Compound, Theory, Remark, Result
Ta monomer at a close-packed step on Cu(100), r²SCAN+rVV10, "this method missed its lab check on barriers; the adatom is metastable, as it's lower once it enters or rearranges the surface; functionals disagree on its spin", "edge-diffusion activation barrier at the lower step edge (hop mechanism) 0.386 eV; Ea for step descent by hopping (initial state at the upper step edge) 1.459 eV; exchange barrier for interlayer transport down the step, measured from the upper-edge site 0.256 eV"
Cr monomer at a close-packed step on Pt(100), RPBE, the same calculation in r2SCAN+rVV10 missed its lab check on barriers, "edge-diffusion activation barrier at the lower step edge (hop mechanism) 0.609 eV; Ea for step descent by hopping (initial state at the upper step edge) 0.939 eV; exchange barrier for interlayer transport down the step, measured from the upper-edge site 0.484 eV"
"one Nb adatom at the A step of Al(111), the step with a square microfacet", DFT (PBEsol), "the same calculation in r2SCAN+rVV10 missed its lab check on barriers; the adatom is metastable, as it's lower once it enters or rearranges the surface; functionals disagree on its spin", "edge-diffusion activation barrier at the lower step edge (hop mechanism) 0.401 eV; exchange barrier for interlayer transport down the step, measured from the upper-edge site 0.058 eV"
single Bi adatom at a close-packed step of fcc Co(100), RPBE, the same calculation in r2SCAN+rVV10 missed its lab check on barriers; the program warned about an electronic state, edge-diffusion activation barrier at the lower step edge (hop mechanism) 0.239 eV